First-principles data

According to DD-PBE0 on HSE06 geometries, Ge on C's site next to a vacancy of C in C in Fd-3m (charge -1, spin 1/2, about C2h symmetry, nucleus: C with 3 C at 1.50 to 1.53 Å and 1 Ge at 2.02 Å, with the most spin, mean of 4 alike) has an A_iso(¹³C) of 76.8 MHz, a b(¹³C) (where A∥ = a + 2b) of 21.4 MHz and an integrated spin magnetization in the atom's Voronoi volume of 0.185 electrons.
According to r2SCAN on HSE06 geometries, a defect pair of a vanadium-on-Si substitution and a Mg-on-Si substitution in 4H-silicon carbide (4H polytype, charge +1, spin 1, on the hexagonal site of Si and the quasi-cubic site of Si, about Cs symmetry, nucleus: C with 4 Si at 1.88 to 1.90 Å, 2.9 Å from the atom with the most spin, mean of 2 alike) (remark: in a test radical the isotropic part was over 25% off the all-electron value) has an A_iso(¹³C) of 6.67 MHz and a b(¹³C) (where A∥ = a + 2b) of 3.27 MHz.
At the DD-PBE0 on HSE06 geometries level, a defect pair of a C-on-O substitution and a C-on-O substitution in α-alumina in R-3c, rhombohedral (charge +1, spin 1/2, about C1 symmetry, nucleus: C with 1 C at 1.32 Å and 3 Al at 2.04 to 2.10 Å, part of the defect, 1.32 Å from the atom with the most spin) shows an A_iso(¹³C) of -6.57 MHz, a b(¹³C) (where A∥ = a + 2b) of 30.8 MHz and an integrated spin magnetization in the atom's Voronoi volume of 0.283 electrons.